Calculated properties

Task: estimate the MS-PBEl result for the (10-11) surface of Hf3N2 (R-3c) (6.8 Å film).
Answer: work function 2.92 eV